Crystal; Case; Theory; Remark; Result
F-terminated α-quartz SiO2(0001) (9.7 F/nm²); etch step (*O)2SiF2 + HF(g) + H2O(g) → (*O)SiF3 + *OH + H2O(g) (HF breaking the Si-O back bond, with H2O as the proton's relay), A_cell = 1.44 nm²; transition-state theory on r²SCAN+rVV10; "this method missed its lab check on barriers; a barrierless path may exist; the products lie above the transition state; the saddle may be that of another motion"; "base-10 logarithm of the first-order rate constant in s⁻¹ for reaction of the adsorbed reactant at 25 °C -1.1; base-10 logarithm of the first-order rate constant in s⁻¹ for reaction of the adsorbed reactant at 250 °C 3.7; base-10 logarithm of the first-order rate constant in s⁻¹ for reaction of the adsorbed reactant at 600 °C 6.3"
Si vacancy near the interface of a SiO2 layer on 4H-SiC(1-100); 1.1 Å into the 4H-SiC from interface 2, at a site bonded to 3 C + 1 O, Fermi level at the VBM of 4H-SiC, against Si; r2SCAN meta-GGA; "one site in one model; the defect moves or rebonds away from this site; not checked against measurements"; "defect formation energy in charge state +2 5.44 eV; defect formation energy in charge state +1 6.38 eV; defect formation energy in charge state 0 7.81 eV"
F/a-Al2O3 at 7.2 F atoms nm⁻²; Cl atom (bonded to Cl, and to Al of the surface) of intact adsorbed Cl2, at a coverage of 0.90/nm²; r²SCAN+rVV10; "one small patch, and a learned potential made the glass; the surface is metastable, as it has a lower form"; "Cl-Cl bond distance 2.01 angstrom; adsorbate–surface Cl–Al bond length 2.63 angstrom; Δz above the uppermost heavy atom of the adsorbate-free surface 0.6 angstrom"
amorphous indium gallium zinc oxide with an atomic ratio of In:Ga:Zn = 1:3:6; "Zn atom (bonded to 4 O; 2.10 Å from the defect) at an O vacancy (charge +2; the missing O was bonded to 2 Ga and 2 Zn; nearest metals Zn at 2.1 Å, Ga at 2.5 Å, Zn at 2.5 Å, Ga at 3.3 Å and Ga at 3.3 Å)"; r2SCAN meta-GGA; "such values missed their lab check; a learned potential made the glass; includes a lasting rearrangement of the glass; the sign means little, as η is near 1"; "nuclear quadrupole coupling constant C_Q of ⁶⁷Zn -23.5 MHz; ηQ 1"